Calculated properties

thermal ALD of ruthenium on the (101̄1) face of ruthenium by sequential exposure to Ru(p-cymene)(chd) and NH₃ (doses: 10 Pa for 2 s then 100 Pa for 10 s, with 5 s purges, chd: 1,3-cyclohexadiene, cymene: p-cymene) was studied in a mean-field microkinetic model on r²SCAN+rVV10//rev-vdW-DF2 (worse than guessing on published processes) (remark: this model missed its lab check; the model has no sink for the precursor's carbon, so any that stays limits growth; self-limited growth, with solid C favoured), where its net GPC (Ru, 400 °C) equals 0.70 atoms/nm².